Calculated properties

Compound, System, Theory, Remark, Result
(101) face of α-cristobalite (SiO2) bearing 4.9 single silanols (≡Si–OH) per square nanometre, "reaction O-Si(SiCl3)Cl2* + H2O2 → O-Si(SiCl3)Cl(OOH)* + HCl (co-reactant's ligand exchange; following O-H* + Si2Cl6 → O-Si(SiCl3)Cl2* + HCl; the grafted Si is bonded to one O of the surface; SiCl3 = trichlorosilyl), cell area 1.63 nm²", HSE06-D3(BJ)//r²SCAN+rVV10 with a CCSD(T) cluster correction, r2SCAN+rVV10 missed its lab check on barriers, barrier height ΔE‡ referenced to the adsorbed reactant state 1.02 eV; barrier height measured from the separated reactants 0.42 eV; E(TS) − E(adsorbed products) 0.84 eV; overall energy barrier including desorption (largest rise from any state to a subsequent one) 1.02 eV
(110)-oriented germanium in which every top surface atom carries one H atom, "etch step (*Ge)(*GeH)2Ge(NH2) + H2O(g) → (*Ge)(*GeH)Ge(NH2)(OH) + *GeH2 (H2O breaking the Ge-Ge chain bond), cell area 1.36 nm²", r²SCAN+rVV10, this method missed its lab check on barriers, ΔE‡ relative to the adsorbed reactants 2.20 eV; energy of the transition state with respect to the infinitely separated reactants 1.83 eV; reverse barrier height 0.89 eV